Calculated properties

At the hybrid DFT (HSE06) level, a Si vacancy near the interface of nitrided SiO2 on Si(110) (Δz = 2.7 Å into Si from interface 1, site with coordination 4 (all Si)) (remark: one site in one model; one charge is only metastable; a nearby site is lower; a lower state of another sort isn't counted; this method missed its lab check) shows an optical (vertical) transition level ε$_{opt}$(-1→-2) above the valence band edge of Si of 1.37 eV, a relaxation energy after the vertical transition from charge -1 to -2 of 0.22 eV, an optical (vertical) transition level ε$_{opt}$(-2→-1) above the valence band edge of Si of 0.93 eV, a relaxation energy after the vertical transition from charge -2 to -1 of 0.22 eV and a mass-weighted displacement ΔQ between charge states -1 and -2 of 3.1 amu^½ Å.
At the hybrid DFT (HSE06) level, an O vacancy near the interface of HfO2/SiO2 on Si(001) (model 2) (1.6 Å into the amorphous SiO2 from interface 3, the second interface of SiO2 with HfO2, at a site bonded to 1 Hf + 2 Si) (remark: one site in one model; one charge is only metastable; this method missed its lab check; includes rebonding) shows an optical (vertical) transition level ε$_{opt}$(+1→0) above the valence band edge of Si of 1.36 eV, a relaxation energy after the vertical transition from charge +1 to 0 of 3.12 eV and a mass-weighted displacement ΔQ between charge states +1 and 0 of 8.9 amu^½ Å.
At the hybrid DFT (HSE06) level, V_Si near the Si$_{2}$N$_{2}$O/Si(001) interface (Δz = 5.0 Å into Si from interface 2, site with coordination 4 (all Si)) (remark: one site in one model; one charge is only metastable; a nearby site is lower; a lower state of another sort isn't counted; its rebonding leaves an atom further out short of a bond; not converged with the cell's size; this method missed its lab check; includes rebonding) shows an optical (vertical) transition level ε$_{opt}$(+1→0) above the valence band edge of Si of 0.72 eV, a relaxation energy after the vertical transition from charge +1 to 0 of 0.77 eV and a mass-weighted displacement ΔQ between charge states +1 and 0 of 13.5 amu^½ Å.